Simulation summary

| compound | space group | theory | remark | enthalpy of mixing ΔH$_{mix}$ from the P$\bar{6}$2m end members GdAgSi and GdAgGe [meV/atom] |
|---|---|---|---|---|
| Gd3Ag3SiGe2 | P-6 | hybrid DFT (HSE06) | doubtful: it includes the strain energy of another functional's geometry | -0.189 |